| crystal | space group | system | theory | theoretical smallest valence-to-conduction band gap at the same k-point [eV] |
|---|---|---|---|---|
| In3SbS2Se4 | Cm | +1.5% uniaxial strain along [100] | HSE06 | 1.174 |